Formula	Symmetry	System	Functional	Remark	Result
PdNi3	-	(111)-oriented film, ≈8 Å thick, Ni → Au substitution at the outermost Ni sites	PBEsol	-	density of states within about 0.2 eV of the Fermi energy 1.248 states/eV per atom; degree of spin polarisation around E_F -72.92 %; largest local magnetic moment (spin contribution) 0.772 Bohr magnetons
C54 TiGe2(100) slab	Fddd	film thickness 3.8 Å	PBEsol	-	density of states within about 0.2 eV of the Fermi energy 0.674 states/eV per atom
TaWO4	Cmmm	(100) surface, 7.0 Å film	PBE	-	density of states within about 0.2 eV of the Fermi energy 0.673 states/eV per atom
cubic CoSr2H6(111) slab	Fm-3m	film thickness 17.2 Å	PBE	-	density of states within about 0.2 eV of the Fermi energy 0.224 states/eV per atom
TiVCN	P4/mmm	(110) surface, 8.3 Å film	PBEsol	-	density of states within about 0.2 eV of the Fermi energy 0.567 states/eV per atom
PtCdSb3	I4mm	-	PBE+D3(BJ)	-	density of states within about 0.2 eV of the Fermi energy 0.502 states/eV per atom
Si2CGe	P3m1	(11-20) surface, 3.5 Å film	LDA	-	density of states within about 0.2 eV of the Fermi energy 0.111 states/eV per atom
monoclinic MoWSi4(100) slab	C2/m	film thickness 15.8 Å	PBE	-	density of states within about 0.2 eV of the Fermi energy 0.310 states/eV per atom
rock-salt LuS	-	-	PBE	-	density of states within about 0.2 eV of the Fermi energy 0.406 states/eV per atom; mean carrier speed at the Fermi energy 9.514 10⁵ m/s
orthorhombic Ta3CN2(010) slab	Amm2	film thickness 9.2 Å	PBE	-	density of states within about 0.2 eV of the Fermi energy 0.481 states/eV per atom
Ta3B2	-	(100) film, about 9 Å thick, with Nb for the outermost Ta	PBE	-	density of states within about 0.2 eV of the Fermi energy 0.565 states/eV per atom
tetragonal Al3Au3Ni2(110) slab	P4mm	film thickness 9.2 Å	PBE	doubtful	density of states within about 0.2 eV of the Fermi energy 0.440 states/eV per atom
MnP-type ZrTe(001) slab	-	film thickness 14.1 Å	LDA	-	density of states within about 0.2 eV of the Fermi energy 0.826 states/eV per atom
tetragonal Co2B(101) slab	I4/mcm	film thickness 4.8 Å	PBEsol	-	density of states within about 0.2 eV of the Fermi energy 1.232 states/eV per atom; degree of spin polarisation around E_F -67.77 %; largest local magnetic moment (spin contribution) 1.137 Bohr magnetons
HfTi5N6	C2/m	(100) surface, 13.6 Å film	optB88-vdW	-	density of states within about 0.2 eV of the Fermi energy 0.422 states/eV per atom
tetragonal Fe2Si	I4/mmm	-	LDA	-	density of states within about 0.2 eV of the Fermi energy 0.777 states/eV per atom; mean carrier speed at the Fermi energy 2.821 10⁵ m/s; degree of spin polarisation around E_F 31.18 %; largest local magnetic moment (spin contribution) 1.151 Bohr magnetons
NiSi	-	(100)-oriented film, ≈10 Å thick, Si → Al substitution at the outermost Si sites	LDA	-	density of states within about 0.2 eV of the Fermi energy 0.434 states/eV per atom
fcc Cu(111) slab	-	film thickness 16.5 Å	PBEsol	-	density of states within about 0.2 eV of the Fermi energy 0.309 states/eV per atom
FePd	R-3m	(11-20) surface, 4.0 Å film	PBEsol	-	density of states within about 0.2 eV of the Fermi energy 0.995 states/eV per atom; degree of spin polarisation around E_F -66.37 %; largest local magnetic moment (spin contribution) 2.975 Bohr magnetons
orthorhombic MoTaS4	Pmmn	freestanding sheet, 1 ML	LDA (VWN)	-	density of states within about 0.2 eV of the Fermi energy 0.456 states/eV per atom
cuprostibite (Cu2Sb)	-	(100) face, film thickness 10.1 Å	PBE	-	density of states within about 0.2 eV of the Fermi energy 0.304 states/eV per atom
monoclinic Hf2SiSn	P2_1/m	-	PBE	-	density of states within about 0.2 eV of the Fermi energy 0.384 states/eV per atom
HfTiGe2Si2	F222	(110) surface, 6.5 Å film	LDA	-	density of states within about 0.2 eV of the Fermi energy 0.476 states/eV per atom
AlMn2B2 MAB phase(100) slab	-	film thickness 7.2 Å	PBE	-	density of states within about 0.2 eV of the Fermi energy 0.557 states/eV per atom; degree of spin polarisation around E_F 9.10 %; largest local magnetic moment (spin contribution) 2.468 Bohr magnetons
rhombohedral PtPdSTe	R3m	freestanding sheet, 3 layers thick	r²SCAN+D3(BJ)	-	density of states within about 0.2 eV of the Fermi energy 0.530 states/eV per atom
TiWGe2Si2	F222	(110) surface, 6.2 Å film	rev-vdW-DF2	-	density of states within about 0.2 eV of the Fermi energy 0.580 states/eV per atom
Ta2C	Pbcn	(001) surface, 10.7 Å film	PBEsol	-	density of states within about 0.2 eV of the Fermi energy 0.509 states/eV per atom
rhombohedral InCd3	R-3m	-	PBEsol	doubtful: it relaxed to a cell whose proportions differ from the given one's by over 8%	density of states within about 0.2 eV of the Fermi energy 0.366 states/eV per atom; mean carrier speed at the Fermi energy 10.79 10⁵ m/s; isotropic shear modulus μ (Hill approximation) 13.08 GPa; E_Hill 36.52 GPa; single-crystal elastic constant C11 76.50 GPa; single-crystal elastic constant C12 45.77 GPa
L12 ZnPt3(111) slab	Pm-3m	film thickness 6.7 Å	r2SCAN	-	density of states within about 0.2 eV of the Fermi energy 0.907 states/eV per atom
tetragonal AlNi2Hf2(100) slab	P4/mbm	film thickness 7.0 Å	LDA	-	density of states within about 0.2 eV of the Fermi energy 0.812 states/eV per atom
HfTiN	Cmmm	(010) surface, 11.2 Å film	PBEsol	-	density of states within about 0.2 eV of the Fermi energy 0.831 states/eV per atom
orthorhombic PdPtFe2(110) slab	Pmmm	film thickness 6.5 Å	PBE	-	density of states within about 0.2 eV of the Fermi energy 0.814 states/eV per atom; degree of spin polarisation around E_F -69.42 %; largest local magnetic moment (spin contribution) 3.090 Bohr magnetons